Calculations on a Mo(Sn) center in cassiterite (SnO₂) (charge 0, spin 1, about C2h symmetry, nucleus: Sn with 6 O at 2.05 to 2.07 Å, 3.72 Å from the atom with the most spin, mean of 2 alike) with HSE06 (remark: the isotropic part lacks core polarization) yield an isotropic ¹¹⁹Sn hyperfine coupling a of -71.5 MHz and an axial ¹¹⁹Sn hyperfine coupling b (A∥ = a + 2b) of -1.79 MHz.